{"compound": "gallium(III) arsenide", "space_group": "F-43m", "system": "in uniaxial strain normal to (100), lateral lattice held", "method": "DFT-r2SCAN", "E_strain at tensile strain ε = 36% [meV/atom]": 711.6, "E_strain at tensile strain ε = 39% [meV/atom]": 797.7, "E_strain at tensile strain ε = 42% [meV/atom]": 882.2}